With DFT-PBEsol, we obtain for mixed 1/2⟨111⟩ dislocation (character angle 71°) with an C interstitial in W [Im-3m] (b = 1/2⟨111⟩, line direction ⟨111⟩, slip plane (110), defect spacing of 8.2 Å along the line) a distance from C to its nearest atom (in the bulk) of 1.94 Å and a Löwdin charge of C (in the bulk) of -0.68 e.